r2SCAN gives ZrLaNO2 (space group I2_12_12_1) a static permittivity of 48.0.